- B2 GaCo in Pm-3m: r²SCAN rms displacement along one axis at 298 K (Co) 0.071 Å, rms displacement along one axis at 298 K (Ga) 0.067 Å
- wurtzite CdS in P63mc: r²SCAN+rVV10 rms displacement along one axis at 298 K (Cd) 0.137 Å, rms displacement along one axis at 298 K (S) 0.122 Å
- Gd2Ru2O7 in Fd-3m: r²SCAN rms displacement along one axis at 298 K (Gd) 0.076 Å, rms displacement along one axis at 298 K (Ru) 0.052 Å, rms displacement along one axis at 298 K (O) 0.073 Å
- Cr2GaRbO8 in C2/m: r²SCAN rms displacement along one axis at 298 K (Rb) 0.152 Å, rms displacement along one axis at 298 K (Ga) 0.096 Å, rms displacement along one axis at 298 K (Cr) 0.094 Å, rms displacement along one axis at 298 K (O) 0.128 Å
- NaCa2Al2(PO4)2(OH)F4·2H2O in P21/m: r²SCAN rms displacement along one axis at 298 K (Na) 0.114 Å, rms displacement along one axis at 298 K (Ca) 0.083 Å, rms displacement along one axis at 298 K (Al) 0.072 Å, rms displacement along one axis at 298 K (H) 0.141 Å, rms displacement along one axis at 298 K (P) 0.068 Å, rms displacement along one axis at 298 K (O) 0.089 Å
- Al3Fe2Si in Fd-3m: r²SCAN rms displacement along one axis at 298 K (Fe) 0.062 Å, rms displacement along one axis at 298 K (Al) 0.074 Å, rms displacement along one axis at 298 K (Si) 0.070 Å
- stillwellite-type strontium borophosphate: r²SCAN rms displacement along one axis at 298 K (Sr) 0.086 Å, rms displacement along one axis at 298 K (B) 0.077 Å, rms displacement along one axis at 298 K (P) 0.068 Å, rms displacement along one axis at 298 K (O) 0.098 Å
- Mg2SiO4 (magnesium orthosilicate) in Fddd: r²SCAN rms displacement along one axis at 298 K (Mg) 0.094 Å, rms displacement along one axis at 298 K (Si) 0.062 Å, rms displacement along one axis at 298 K (O) 0.083 Å
- ordered Mg0.5Zn0.5TiO3 in R3: r²SCAN rms displacement along one axis at 298 K (Mg) 0.073 Å, rms displacement along one axis at 298 K (Zn) 0.079 Å, rms displacement along one axis at 298 K (Ti) 0.064 Å, rms displacement along one axis at 298 K (O) 0.072 Å
- CuPt2S4 in P2/m: r²SCAN rms displacement along one axis at 298 K (Cu) 0.109 Å, rms displacement along one axis at 298 K (Pt) 0.065 Å, rms displacement along one axis at 298 K (S) 0.075 Å
- defect chalcopyrite HgGa2Te4 in I-4: r²SCAN+rVV10 rms displacement along one axis at 298 K (Hg) 0.148 Å, rms displacement along one axis at 298 K (Ga) 0.121 Å, rms displacement along one axis at 298 K (Te) 0.118 Å
- ReDy3O7 in C2221: r²SCAN rms displacement along one axis at 298 K (Dy) 0.067 Å, rms displacement along one axis at 298 K (Re) 0.054 Å, rms displacement along one axis at 298 K (O) 0.087 Å